ωB97X-D3(BJ) gives gaseous Zn(OH)(hfac) (name: (hexafluoroacetylacetonato)(hydroxo)zinc) a charge on the Zn atom from Hirshfeld population analysis (HPA) of 0.61 e, a hydroxo ligand Hirshfeld charge q(OH) of -0.32 e and a Hirshfeld charge on the hexafluoroacetylacetonato ligand of -0.30 e.

ωB97X-D3(BJ) gives gaseous Zn(OEt)2⁻ (doublet, anion of: diethoxozinc) a charge on the Zn atom from Hirshfeld population analysis (HPA) of 0.11 e, a least positive Hirshfeld charge on one ethoxo ligand of -0.56 e, a most positive Hirshfeld charge on one ethoxo ligand of -0.55 e, a Hirshfeld spin population on the Zn atom of 0.80, a lowest Hirshfeld spin population on one ethoxo ligand of 0.07 and a highest Hirshfeld spin population on one ethoxo ligand of 0.13.

ωB97X-D3(BJ) gives gaseous ZnCl2(NHMe2) (name: dichloro(dimethylamine)zinc) a charge on the Zn atom from Hirshfeld population analysis (HPA) of 0.46 e, a Hirshfeld partial charge on each chlorine atom of -0.37 e and a Hirshfeld charge on the dimethylamine ligand of 0.26 e.

ωB97X-D3(BJ) gives gaseous ZnEt2(thf)⁺ (doublet, cation of: diethyl(tetrahydrofuran)zinc) a charge on the Zn atom from Hirshfeld population analysis (HPA) of 0.54 e, a least positive Hirshfeld charge on one ethyl ligand of -0.06 e, a most positive Hirshfeld charge on one ethyl ligand of 0.18 e, a Hirshfeld charge on the tetrahydrofuran ligand of 0.34 e, a Hirshfeld spin population on the Zn atom of 0.12 and a lowest Hirshfeld spin population on one ethyl ligand of 0.18.

ωB97X-D3(BJ) predicts that gaseous ZnEt2(NMe3)⁺ (doublet, cation of: diethyl(trimethylamine)zinc) has a charge on the Zn atom from Hirshfeld population analysis (HPA) of 0.52 e, a least positive Hirshfeld charge on one ethyl ligand of -0.09 e, a most positive Hirshfeld charge on one ethyl ligand of 0.17 e, a Hirshfeld charge on the trimethylamine ligand of 0.40 e, a Hirshfeld spin population on the Zn atom of 0.12 and a lowest Hirshfeld spin population on one ethyl ligand of 0.14.

ωB97X-D3(BJ) gives gaseous Zn(OH)(dmap)⁺ (doublet, rearranged, cation of: (1-dimethylamino-2-propoxo)(hydroxo)zinc) a charge on the Zn atom from Hirshfeld population analysis (HPA) of 0.66 e and a Hirshfeld spin population on the Zn atom of 0.00.

ωB97X-D3(BJ) predicts that gaseous ZnCl(hmds)⁻ (doublet, anion of: (bis(trimethylsilyl)amido)chlorozinc) has a charge on the Zn atom from Hirshfeld population analysis (HPA) of 0.17 e, a charge on the Cl atom from Hirshfeld population analysis (HPA) of -0.47 e, a Hirshfeld charge on the bis(trimethylsilyl)amido ligand of -0.70 e, a Hirshfeld spin population on the Zn atom of 0.73, a Hirshfeld spin population on the Cl atom of 0.09 and a Hirshfeld spin population on the bis(trimethylsilyl)amido ligand of 0.18.

ωB97X-D3(BJ) gives gaseous Zn(OH)(iPr-amd)⁺ (doublet, cation of: (N,N'-diisopropylacetamidinato)(hydroxo)zinc) a charge on the Zn atom from Hirshfeld population analysis (HPA) of 0.61 e, a hydroxo ligand Hirshfeld charge q(OH) of -0.28 e, a Hirshfeld charge on the N,N'-diisopropylacetamidinato ligand of 0.68 e, a Hirshfeld spin population on the Zn atom of 0.01, a Hirshfeld spin density on the hydroxide ligand of 0.00 and a Hirshfeld spin population on the N,N'-diisopropylacetamidinato ligand of 0.99.

ωB97X-D3(BJ) predicts that gaseous ZnMe2(thf) (name: dimethyl(tetrahydrofuran)zinc) has a charge on the Zn atom from Hirshfeld population analysis (HPA) of 0.43 e, a Hirshfeld charge on each CH3 ligand of -0.28 e and a Hirshfeld charge on the tetrahydrofuran ligand of 0.12 e.

ωB97X-D3(BJ) gives gaseous ZnH(hmds)⁺ (doublet, cation of: (bis(trimethylsilyl)amido)hydridozinc) a charge on the Zn atom from Hirshfeld population analysis (HPA) of 0.56 e, a Hirshfeld charge on the terminal H atom bonded to the central Zn of -0.11 e, a Hirshfeld charge on the bis(trimethylsilyl)amido ligand of 0.55 e, a Hirshfeld spin population on the Zn atom of 0.04, a Hirshfeld ρs of the terminal H at the central Zn of 0.00 and a Hirshfeld spin population on the bis(trimethylsilyl)amido ligand of 0.96.

ωB97X-D3(BJ) predicts that gaseous ZnH⁺ (singlet, cation of: zinc monohydride) has a charge on the Zn atom from Hirshfeld population analysis (HPA) of 0.97 e and a charge on the H atom from Hirshfeld population analysis (HPA) of 0.03 e.

ωB97X-D3(BJ) gives gaseous Zn(acac) (name: (acetylacetonato)zinc) a charge on the Zn atom from Hirshfeld population analysis (HPA) of 0.29 e, a sum of Hirshfeld atomic charges over the acetylacetonate ligand of -0.29 e, a Hirshfeld spin population on the Zn atom of 0.90 and a Hirshfeld spin population on the acetylacetonato ligand of 0.10.

ωB97X-D3(BJ) gives gaseous Zn(MeCp)2 (name: bis(methylcyclopentadienyl)zinc) a charge on the Zn atom from Hirshfeld population analysis (HPA) of 0.49 e, a least positive Hirshfeld charge on one methylcyclopentadienyl ligand of -0.29 e and a most positive Hirshfeld charge on one methylcyclopentadienyl ligand of -0.20 e.

ωB97X-D3(BJ) predicts that gaseous ZnCl(acac)⁺ (doublet, cation of: (acetylacetonato)chlorozinc) has a charge on the Zn atom from Hirshfeld population analysis (HPA) of 0.62 e, a charge on the Cl atom from Hirshfeld population analysis (HPA) of -0.24 e, a sum of Hirshfeld atomic charges over the acetylacetonate ligand of 0.61 e, a Hirshfeld spin population on the Zn atom of 0.01, a Hirshfeld spin population on the Cl atom of 0.00 and a Hirshfeld spin population on the acetylacetonato ligand of 0.99.

ωB97X-D3(BJ) predicts that gaseous ZnMe(OEt)⁻ (doublet, anion of: ethoxo(methyl)zinc) (remark: the ion is at best metastable) has a charge on the Zn atom from Hirshfeld population analysis (HPA) of 0.01 e, a sum of Hirshfeld atomic charges over the CH3 ligand of -0.41 e, a Hirshfeld group charge q(OEt) of -0.60 e, a Hirshfeld spin population on the Zn atom of 0.71, a Hirshfeld spin population on the methyl ligand of 0.15 and a Hirshfeld spin population ρs(OEt) of 0.14.

ωB97X-D3(BJ) gives gaseous ZnCl2(NMe3)⁺ (doublet, in loosely held pieces, cation of: dichloro(trimethylamine)zinc) a charge on the Zn atom from Hirshfeld population analysis (HPA) of 0.59 e, a lowest Hirshfeld partial charge on any Cl atom of -0.28 e, a most positive chlorine Hirshfeld atomic charge of -0.23 e, a Hirshfeld spin population on the Zn atom of 0.00 and a Hirshfeld spin population on each Cl atom of 0.00.

ωB97X-D3(BJ) predicts that gaseous ZnH(vinyl) (name: hydrido(vinyl)zinc) has a charge on the Zn atom from Hirshfeld population analysis (HPA) of 0.43 e, a Hirshfeld charge on the terminal H atom bonded to the central Zn of -0.17 e and a Hirshfeld charge of the vinyl ligand of -0.26 e.

ωB97X-D3(BJ) gives gaseous ZnMeBr⁺ (doublet, cation of: bromo(methyl)zinc) a charge on the Zn atom from Hirshfeld population analysis (HPA) of 0.71 e, a sum of Hirshfeld atomic charges over the CH3 ligand of 0.35 e, a charge on the Br atom from Hirshfeld population analysis (HPA) of -0.06 e, a Hirshfeld spin population on the Zn atom of 0.17, a Hirshfeld spin population on the methyl ligand of 0.71 and a Hirshfeld spin population on the Br atom of 0.11.

ωB97X-D3(BJ) gives gaseous Zn(CH2SiMe3)Cl⁺ (doublet, cation of: chloro(trimethylsilylmethyl)zinc) a charge on the Zn atom from Hirshfeld population analysis (HPA) of 0.62 e, a Hirshfeld charge on the trimethylsilylmethyl ligand of 0.58 e, a charge on the Cl atom from Hirshfeld population analysis (HPA) of -0.20 e, a Hirshfeld spin population on the Zn atom of 0.12, a Hirshfeld spin population on the trimethylsilylmethyl ligand of 0.85 and a Hirshfeld spin population on the Cl atom of 0.03.

ωB97X-D3(BJ) gives gaseous ZnFCl (name: chlorofluorozinc) a charge on the Zn atom from Hirshfeld population analysis (HPA) of 0.64 e, a charge on the F atom from Hirshfeld population analysis (HPA) of -0.37 e and a charge on the Cl atom from Hirshfeld population analysis (HPA) of -0.27 e.

ωB97X-D3(BJ) gives gaseous ZnH(OtBu)⁻ (doublet, anion of: (tert-butoxo)hydridozinc) (remark: the ion is at best metastable) a charge on the Zn atom from Hirshfeld population analysis (HPA) of -0.14 e, a Hirshfeld charge on the terminal H atom bonded to the central Zn of -0.25 e, a net charge on the t-BuO group from Hirshfeld population analysis of -0.61 e, a Hirshfeld spin population on the Zn atom of 0.83, a Hirshfeld ρs of the terminal H at the central Zn of 0.10 and a net spin population on the t-butoxy moiety from Hirshfeld partitioning of 0.07.

ωB97X-D3(BJ) gives gaseous ZnMe(SiCl3) (name: methyl(trichlorosilyl)zinc) a charge on the Zn atom from Hirshfeld population analysis (HPA) of 0.45 e, a sum of Hirshfeld atomic charges over the CH3 ligand of -0.22 e and a Hirshfeld charge on the trichlorosilyl ligand of -0.23 e.

ωB97X-D3(BJ) gives gaseous ZnEt(nPr) (name: ethyl(propyl)zinc) a charge on the Zn atom from Hirshfeld population analysis (HPA) of 0.47 e, a sum of Hirshfeld atomic charges over the CH2CH3 ligand of -0.24 e and a Hirshfeld charge on the propyl ligand of -0.23 e.

ωB97X-D3(BJ) predicts that gaseous Zn(tBu)2 (name: bis(tert-butyl)zinc) has a charge on the Zn atom from Hirshfeld population analysis (HPA) of 0.49 e and a Hirshfeld charge on each tert-butyl ligand of -0.24 e.

ωB97X-D3(BJ) gives gaseous Zn(NCO)2⁺ (doublet, cation of: bis(isocyanato)zinc) a charge on the Zn atom from Hirshfeld population analysis (HPA) of 0.86 e, a least positive Hirshfeld charge on one isocyanato ligand of -0.19 e, a most positive Hirshfeld charge on one isocyanato ligand of 0.33 e, a Hirshfeld spin population on the Zn atom of 0.02, a lowest Hirshfeld spin population on one isocyanato ligand of 0.09 and a highest Hirshfeld spin population on one isocyanato ligand of 0.89.

ωB97X-D3(BJ) predicts that gaseous Zn(OH) (name: hydroxozinc) has a charge on the Zn atom from Hirshfeld population analysis (HPA) of 0.33 e, a hydroxo ligand Hirshfeld charge q(OH) of -0.33 e, a Hirshfeld spin population on the Zn atom of 0.86 and a Hirshfeld spin density on the hydroxide ligand of 0.14.

ωB97X-D3(BJ) gives gaseous Zn(OEt)⁻ (singlet, anion of: ethoxozinc) a charge on the Zn atom from Hirshfeld population analysis (HPA) of -0.36 e and a Hirshfeld group charge q(OEt) of -0.64 e.

ωB97X-D3(BJ) predicts that gaseous ZnCl2(thf) (name: dichloro(tetrahydrofuran)zinc) has a charge on the Zn atom from Hirshfeld population analysis (HPA) of 0.48 e, a Hirshfeld partial charge on each chlorine atom of -0.34 e and a Hirshfeld charge on the tetrahydrofuran ligand of 0.19 e.

ωB97X-D3(BJ) gives gaseous ZnEt(CF3)⁺ (doublet, cation of: ethyl(trifluoromethyl)zinc) a charge on the Zn atom from Hirshfeld population analysis (HPA) of 0.67 e, a sum of Hirshfeld atomic charges over the CH2CH3 ligand of 0.35 e, a sum of Hirshfeld atomic charges over the CF3 group of -0.02 e, a Hirshfeld spin population on the Zn atom of 0.08, a Hirshfeld ρ_spin(C₂H₅) of 0.66 and a Hirshfeld spin density on the CF3 group of 0.25.

ωB97X-D3(BJ) predicts that gaseous ZnMe(dmp) (name: (3-dimethylaminopropyl)(methyl)zinc) has a charge on the Zn atom from Hirshfeld population analysis (HPA) of 0.41 e, a sum of Hirshfeld atomic charges over the CH3 ligand of -0.28 e and a Hirshfeld charge on the 3-dimethylaminopropyl ligand of -0.12 e.

ωB97X-D3(BJ) predicts that gaseous ZnCl2(CO)⁻ (doublet, anion of: carbonyldichlorozinc) has a charge on the Zn atom from Hirshfeld population analysis (HPA) of 0.34 e, a Hirshfeld partial charge on each chlorine atom of -0.46 e, a net Hirshfeld charge on coordinated CO of -0.42 e, a Hirshfeld spin population on the Zn atom of 0.18, a Hirshfeld spin population on each Cl atom of 0.02 and an integrated spin density on the CO ligand (Hirshfeld partitioning) of 0.77.

ωB97X-D3(BJ) gives gaseous ZnCl(OMe)⁺ (doublet, cation of: chloro(methoxo)zinc) a charge on the Zn atom from Hirshfeld population analysis (HPA) of 0.77 e, a charge on the Cl atom from Hirshfeld population analysis (HPA) of -0.15 e, a sum of Hirshfeld atomic charges over the OCH3 ligand of 0.38 e, a Hirshfeld spin population on the Zn atom of 0.02, a Hirshfeld spin population on the Cl atom of 0.00 and a Hirshfeld ρ_spin(OCH₃) of 0.97.